Computed values

Q: What does HSE06+BSE give for Mg3Nb2O8 [C2/m, no. 12] (-3% uniaxial strain along [100])?
A: The exciton binding energy (lowest direct state) is 1.706 eV, the EX (lowest bright state) is 4.709 eV, the threshold energy for strong absorption (10 per micrometer) is 5.193 eV, the optical reflectance for 589 nm light is 10.69 % and the refractive index n (λ = 589 nm) is 1.971.

Q: What does HSE06+BSE give for ordered Sc0.25Al0.75N [R3m, no. 160] (-2.25% biaxial strain in the (11-20) plane)?
A: The exciton binding energy (lowest direct state) is 0.531 eV, the EX (lowest bright state) is 3.870 eV and the refractive index at λ = 589 nm from the Bethe–Salpeter equation is 2.358.

Task: estimate the HSE06+BSE result for BaMgSeSO8 [R3, no. 146] (at 7.5 GPa).
Answer: exciton binding energy (lowest direct state) 1.952 eV, EX (lowest bright state) 5.878 eV and refractive index at λ = 589 nm from the Bethe–Salpeter equation 1.781

Q: What does G0W0+BSE give for BClBrI [P21/m, no. 11] (-0.5% biaxial strain in the (010) plane)?
A: The exciton binding energy (lowest direct state) is 2.565 eV, the EX (lowest bright state) is 5.160 eV and the refractive index at λ = 589 nm from the Bethe–Salpeter equation is 1.712.